Calculated properties

vesignieite BaCu₃V₂O₈(OH)₂ (space group C2/m) was studied in r²SCAN, where its hole mass (along a) equals 3.8 m_e and its hole mass (along b) equals 4.5 m_e. Ti₂Ta₂NbB₆ (space group Cmmm) was studied in r²SCAN, where its bulk modulus equals 271 GPa. SnV₄S₈ (space group F4̄3m) was studied in r²SCAN, where its field gradient Vzz (Sn) equals 0.073 ×10²¹ V/m², its field gradient's asymmetry (Sn) equals 0.00, its field gradient Vzz (V) equals -1.78 ×10²¹ V/m², its field gradient's asymmetry (V) equals 0.81, its quadrupole coupling size (V) equals 2.24 MHz and its highest NQR line (V) equals 0.447 MHz. Ba₂Au₅Ga₂ (space group P4/mmm) was studied in r²SCAN, where its density equals 10.5 g/cm³.